With r²SCAN, we obtain for a freestanding 0.77 nm (0001) film of IrAl3 [P6_3/mmc] (6 atomic layers, both faces Al-terminated and cut 1.32 Å above the next Al/Ir layer) (remark: magnetic here, unlike the bulk, perhaps spuriously) a relaxed d_1,2 (top layer = 1) of 1.154 Å, a relaxed d_2,3 (top layer = 1) of 1.415 Å and a relaxed d_3,4 (top layer = 1) of 1.180 Å.

Calculations on a freestanding 1.82 nm (111) film of AlOs [Pm-3m] (21 atomic layers, both faces Al-terminated) with r²SCAN yield a relaxed d_1,2 (top layer = 1) of 0.780 Å, a relaxed d_2,3 (top layer = 1) of 0.830 Å and a relaxed d_3,4 (top layer = 1) of 0.935 Å.